Computed values

Calculations on Sc$_6$As$_2$SeS [Pm] with hybrid DFT (HSE06) (remark: doubtful: it includes the strain energy of another functional's geometry) yield an alloy formation enthalpy from the P21/m parent compounds Sc$_3$AsSe and Sc$_3$AsS of 4.491 meV atom⁻¹.